Calculated properties

When the gas-phase dissociation Ge(NH2)(dmamp) → Ge(NH2) + dmamp (dmamp: 1-dimethylamino-2-methyl-2-propoxo) is calculated with PBE0-D3(BJ)//ωB97X-D3(BJ) (remark: not checked against measurements), the BDE(0 K) is 3.92 eV.
When the gas-phase dissociation CoCl2(thf) → CoCl2 + THF (thf: tetrahydrofuran) is calculated with r2SCAN-D4//ωB97X-D3(BJ) (remark: not checked against measurements), the BDE(0 K) is 0.98 eV.
When the gas-phase dissociation V(SiMe3)Cl3 → V(SiMe3)Cl2 + Cl is calculated with PBE0-D3(BJ)//ωB97X-D3(BJ) (remark: not checked against measurements), the BDE(0 K) is 3.61 eV.
When the dissociation of ZrCl3(O2CH) into ZrCl2(O2CH) and Cl in the gas phase is calculated with CCSD(T)//ωB97X-D3(BJ) (remark: not checked against measurements), the BDE(0 K) is 4.72 eV.
We ran CCSD(T)//ωB97X-D3(BJ) on the gas-phase dissociation SnMe2(tBu) → SnMe2 + tBu (remark: not checked against measurements) and found that its BDE(0 K) is 1.36 eV.
We ran r2SCAN-D4//ωB97X-D3(BJ) on the gas-phase dissociation NiH(iPr-amd) → NiH + iPr-amd (iPr-amd: N,N'-diisopropylacetamidinato) (remark: not checked against measurements) and found that its BDE(0 K) is 3.23 eV.
We ran CCSD(T)//ωB97X-D3(BJ) on the gas-phase dissociation BCl2(NHtBu) → BCl2 + NHtBu (remark: not checked against measurements) and found that its BDE(0 K) is 5.57 eV.
We ran PBE0-D3(BJ)//ωB97X-D3(BJ) on the gas-phase dissociation PdMe2(PMe3) → PdMe2 + PMe3 (remark: not checked against measurements) and found that its BDE(0 K) is 1.37 eV.
When the gas-phase dissociation Y(iPr)Cl2 → YCl2 + iPr is calculated with CCSD(T)//ωB97X-D3(BJ) (remark: not checked against measurements), the BDE(0 K) is 2.66 eV.
We ran B2GP-PLYP-D3(BJ)//ωB97X-D3(BJ) on the gas-phase dissociation NbF4(NEtMe) → NbF3(NEtMe) + F (remark: not checked against measurements) and found that its BDE(0 K) is 5.31 eV.
When the gas-phase dissociation Cu(acac)(thf) → Cu(acac) + THF (acac: acetylacetonato, thf: tetrahydrofuran) is calculated with PBE0-D3(BJ)//ωB97X-D3(BJ) (remark: not checked against measurements), the BDE(0 K) is 0.86 eV.
When the gas-phase dissociation Rh(iPr-amd)(C2H4) → Rh(C2H4) + iPr-amd (iPr-amd: N,N'-diisopropylacetamidinato) is calculated with PBE0-D3(BJ)//ωB97X-D3(BJ) (remark: not checked against measurements), the BDE(0 K) is 3.11 eV.
We ran PBE0-D3(BJ)//ωB97X-D3(BJ) on the gas-phase dissociation In(OH)(Me-amd)2 → In(Me-amd)2 + OH (Me-amd: N,N'-dimethylacetamidinato) (remark: not checked against measurements) and found that its BDE(0 K) is 3.78 eV.
We ran CCSD(T)//ωB97X-D3(BJ) on the gas-phase dissociation AlCl2(OSiMe3) → AlCl2 + OSiMe3 (remark: not checked against measurements) and found that its BDE(0 K) is 5.84 eV.
When the gas-phase dissociation Hf(NMe2)3(O2CH) → Hf(NMe2)3 + O2CH is calculated with r2SCAN-D4//ωB97X-D3(BJ) (remark: not checked against measurements), the BDE(0 K) is 5.60 eV.
When the gas-phase dissociation SnCl2(OMe2) → SnCl(OMe2) + Cl is calculated with CCSD(T)//ωB97X-D3(BJ) (remark: not checked against measurements), the BDE(0 K) is 4.11 eV.